Calculated properties

1. a-In-Ga-O (In:Ga = 1:1) containing an O_i defect, site hosting a peroxide anion at net defect charge 0, cation–O distances 1.91 Å (Ga) and 2.38 Å (In) for one atom, 2.12 and 2.13 Å (both In) for the other: HSE06 (relaxed in HSE06) (remark: a learned potential made the glass; not checked against measurements, and a related check on crystals missed; one site in one model) effective correlation energy U -0.77 eV
2. CF2 adsorbed on α-quartz SiO2(0001) with 9.7 F per nm², coverage 0.70 per nm², reacted: CF3 (with F from the surface, on Si): ωB97M-V//r2SCAN+rVV10 (remark: not checked against measurements; other products may be lower) energy change on reactive adsorption of the gas-phase molecule (negative if exothermic) -0.61 eV
3. SiH3CH3* on Si-terminated C54-TiSi2(111) precovered by Br* at 8.8 nm⁻², 1.36 nm² surface supercell: rev-vdW-DF2 (remark: the surface itself rearranges; an adsorbed state may be short-lived; the layer has a lower arrangement that the search missed; the search may have missed a lower arrangement of the layer; may include a further rebuilding of the surface; the layer is metastable) adsorbate net charge from Bader charge analysis -0.01 e, adsorbate-induced work function change 0.04 eV, highest-frequency harmonic mode of the adsorbate 3029 cm^-1
4. hydroxylated α-Al2O3(0001) surface with 15.3 bridging OH groups per nm², surface O atom (bonded to H and 2 Al, and to In of the adsorbate; donating 2 H bonds to O; level with the adsorbate-free surface's top heavy atom; one of 3 alike) beside intact adsorbed InI3, adsorption density 0.73 nm⁻²: PBEsol ΔSCF on r2SCAN+rVV10 geometries (remark: its lab check passed, but had no case like this) O 1s core-level binding energy (CLBE, from the surface's pre-adsorption vacuum level, aligned to one measured peak) 535.77 eV, ΔBE(O 1s) vs. the substrate peak 1.43 eV
5. Si impurity at the bcc-W Σ13(431)[-111] STGB, area per solute atom of 1.02 nm²: RPBE (remark: the same calculation in r2SCAN missed its lab check) segregation energy at the preferred site with respect to the substitutional position in bulk W (negative = exothermic) -1.08 eV
6. 4H-silicon carbide, Sc(Si)-Be(Si), 4H polytype, charge 0, spin 1/2, on the quasi-cubic site of Si and the quasi-cubic site of Si, about C1 symmetry, nucleus: C with 4 Si at 1.88 to 1.89 Å, 2.88 Å from the atom with the most spin: HSE principal ¹³C hyperfine coupling constant of smallest magnitude 9.16 MHz, ¹³C hyperfine tensor eigenvalue with the second-largest absolute value 9.32 MHz, ¹³C hyperfine principal value Azz (largest in magnitude) 20.2 MHz, core-polarization contribution to the ¹³C isotropic hyperfine coupling constant -3.71 MHz
7. adsorbate-free Mo (110) facet, O atom (bonded to H and C, and to 2 Mo of the surface) of intact adsorbed tBuOH, adsorption density 0.89 nm⁻²: r2SCAN ΔSCF on r2SCAN+rVV10 geometries (remark: not checked against measurements) core-level O 1s binding-energy shift (relative to O bonded to H and C in gaseous tBuOH, after adding the adsorbate-free surface's work function) -0.23 eV, initial-state part of the O 1s shift (relative to O bonded to H and C in gaseous tBuOH, after adding the adsorbate-free surface's work function) 3.28 eV, final-state (screening) part of the O 1s shift (relative to O bonded to H and C in gaseous tBuOH, after adding the adsorbate-free surface's work function) -3.51 eV
8. F-covered Ru(10-10) at a coverage of 1.1 F atoms/nm², starting from the clean surface, surface unit cell of 0.92 nm²: r2SCAN+rVV10 (remark: from a provisional projection; r2SCAN+rVV10's magnetism here may be an artefact) average back-bond ICOHP to Ru before surface modification (bonds that stay intact, surface Ru that receives 1 added F) -1.64 eV, ICOHP_avg,after of retained Ru–Ru back bonds for surface Ru coordinated by 1 added F -1.54 eV
9. the reaction Rh(EtCp)(cod)* + H* → Rh(cod)* + EtCpH* on Rh(100), EtCpH: 1-ethylcyclopentadiene, cod: 1,5-cyclooctadiene: r2SCAN+rVV10//rev-vdW-DF2 (remark: the same calculation in rev-vdW-DF2 missed its lab check; an adsorbed state has a lower form, perhaps behind a barrier; may include the slab's own magnetism; the program warned about an electronic state; only an estimate, as no saddle converged) Ea relative to separately adsorbed reactants 0.87 eV
10. unsupported (001) nanosheet comprising 6 cationic layers of orthorhombic Pca21-Hf0.5Zr0.5O2, polar along c, Hf and Zr alternating plane by plane, 1×2 supercell, 2 OH⁻ added to the positive end and 2 H⁺ added to the negative end of the polarization, 1 Mg replacing Hf and 1 missing O per 53 Å² cell, dopants placed in the outermost cation layer at the negative end: one-shot HSE06 on r2SCAN+rVV10 orbitals and geometries (remark: not checked against measurements; includes a lasting rearrangement of the host) solution energy of magnesium for host + rock-salt MgO → Mg-doped host + monoclinic HfO2 -0.284 eV per Mg
11. MoSi2 in I4/mmm, Rh migration by the vacancy mechanism, starting from Rh on Si's site and a vacancy of Si, whose lowest pair has Rh moved to Mo's site: r²SCAN Bader charge on Rh at the saddle point -0.71 e, local magnetic moment on Rh in the transition state 0 μ_B, relaxation volume ΔV_rel at the transition state 2.9 Å^3, closest Rh-Si contact in the saddle-point configuration 2.44 angstrom, closest Rh-Mo contact in the saddle-point configuration 2.57 angstrom
12. fluorinated rutile SnO2(110), with 9.3 F per nm², reaction Sn* + 4 F* + 2 Hdmae(g) → Sn vacancy + SnF2(dmae)2(g) + 2 HF(g) (dmae = 2-dimethylaminoethoxide) at a top Sn atom (originally bonded to 5 O and 1 F), 1.29 nm² cell: ωB97M-V//r2SCAN+rVV10 (remark: r2SCAN+rVV10 missed its lab check on which materials etch; sensitive to the slab's thickness) overall reaction energy, normalised to the number of atoms removed 4.69 eV
13. HfZrO4 in Pc, C on O's site next to interstitial H, on the O site with 1 Hf + 2 Zr neighbours at a mean 2.11 Å, net spin 0 μB at charge +3 and 1 μB at charge +2, in a metastable form at charge +2: DD-r2SCAN (remark: it has rearranged away from the named sites; one charge is never the lowest (negative U)) total mass-weighted distortion ΔQ (+3/+2) 4.11 amu^½ Å, ΔR_max between charge states +3 and +2 0.45 angstrom
14. amorphous InGaZnO_x (In/Ga/Zn molar ratio 2/3/1), O atom (bonded to 2 In and 1 Ga; 3.71 Å from the defect) at an O vacancy holding one H (charge -1; as H on metal; the missing O was bonded to 2 In and 2 Ga; nearest metals Ga at 1.8 Å, In at 2.4 Å, Ga at 2.5 Å, In at 3.1 Å and In at 3.3 Å): LAK on r2SCAN geometries (remark: such values missed their lab check; a learned potential made the glass; it may ionize in a larger cell; metals trap two of the electrons, and in HSE06 such forms are almost never as stable as charge +1) electric quadrupole coupling constant C_Q of the O-17 nucleus 5.66 MHz
15. wurtzite ZnO in P63mc, Fe migration by the interstitial mechanism, path: the lowest for long-range travel within one plane, charge +2: r²SCAN (remark: a rival form or path lies close; the supercell may bias an open shell's anisotropy; not checked against measurements) ∂Em/∂ε_biax in the (001) plane, tensile strain positive -19 meV/%, (∂Em/∂ε)_min over orientations, uniaxial stress along [100], tension positive -24 meV/%, highest change in migration barrier per unit tensile strain over all orientations, uniaxial stress along [100] 14 meV/%
16. first intermediate in the aqueous cleavage of the Ge-N bond of GeF3-NHGe(OH)3 (a cluster model of the oxidised surface of a nitride of Ge) by OH⁻, 3 further explicit waters, etchant at 1 mol/L, associative path; at this point: adduct: ωB97M-V/SMD//B3LYP-D4 Wiberg bond index of the Ge–N bond to the leaving group 0.86, IAO charge on the central Ge atom 1.83 e, partial charge on the leaving nitrogen from intrinsic atomic orbital analysis -1.10 e, Wiberg bond index (WBI) for the new Ge-O bond 0.46
17. one Sr atom on free-standing pristine monolayer GaSe: rev-vdW-DF2 on r2SCAN+rVV10 geometries (remark: not checked against measurements) permeation barrier across the sheet, referenced to the landing site 2.02 eV
18. Cl-terminated Si0.5Ge0.5(100)-(2×1) (one Cl per dimer atom), C atom (in C6H16NSi; bonded to H, N and 2 C; one of 2 alike) of reacted SiH3(NiPr2) (split into C6H16ClNSi (with Cl from the slab, with no bond to the surface) and H (on Ge)), adsorption density 0.82 nm⁻²: r2SCAN ΔSCF on r2SCAN+rVV10 geometries (remark: its lab check passed, but had no case like this; one random arrangement of the alloy; other products may be lower) C 1s core-level binding energy (CLBE, from the surface's pre-adsorption vacuum level, aligned to one measured peak) 290.97 eV
19. gas-phase ion-pair formation e⁻ + MgCp(iPr) → MgCp⁻ + iPr⁺ + e⁻: r2SCAN-D4//ωB97X-D3(BJ) (remark: not checked against measurements) 0 K thermochemical threshold energy 8.57 eV
20. bare (111)-oriented Ir, band of the bend of SiH bonded to three Ir (the lower in wavenumber of 2 such; one mode per cell) at the reacting site after the step SiH3* → SiH2* + H* (earlier: SiH4 dissociates at its bond to H), 1.0 nm² supercell: r2SCAN+rVV10 (remark: such values missed their lab check in r2SCAN+rVV10; one H had left the Si atom beforehand, which the equation doesn't show; the product may have lower forms) harmonic normal-mode frequency 551 cm^-1, harmonic wavenumber after deuteration (H → D) 402 cm^-1
21. excess carbon atom in a-Ti47N33O20, averaged over cells: r2SCAN on a learned potential's geometries (remark: a learned potential made the glass; too high, as those sites weren't relaxed in DFT) median energy of metastable sites above the most stable site 4.00 eV
22. HfO2 in Pca21, F on O's site next to F on O's site, charge +1, spin 1/2, on the O site with 3 Hf at a mean 2.10 Å and the O site with 3 Hf at a mean 2.10 Å, about C1 symmetry, nucleus: Hf with 7 O at 2.07 to 2.25 Å, 3.18 Å from the atom with the most spin: DD-PBE0 on HSE06 geometries (remark: this charge is never the stable one; the electron may be partly the host's own) net spin within the atom's Voronoi cell 0.212 electrons
23. free-standing slab model of the anatase (I41/amd) TiO2 (101) surface containing 6 cation layers, 2×1, no adsorbates, 2 Ga_Ti + 1 V_O / 39 Å², dopants mid-film: one-shot HSE06 on r2SCAN+rVV10 orbitals and geometries (remark: not checked against measurements; one-shot gaps come out too wide in this compound; the k-mesh can miss a band edge) electron affinity referenced to the higher of the slab's two vacuum levels 4.08 eV, electron affinity of the surface with the lower vacuum level 4.02 eV, computed bandgap energy (counting any surface states) 4.4 eV
24. germanium, v(Ge)-As(Ge), at the measured lattice, charge -2, spin 1/2, about Cs symmetry, nucleus: Ge with 4 Ge at 2.45 to 2.46 Å, 4.28 Å from the atom with the most spin, mean of 2 alike: HSE (remark: probably depends on the cell's size; sensitive to the k-mesh; the isotropic part lacks core polarization) isotropic ⁷³Ge hyperfine constant -4.54 MHz, anisotropic ⁷³Ge hyperfine coupling constant b (A∥ = a + 2b) -1.21 MHz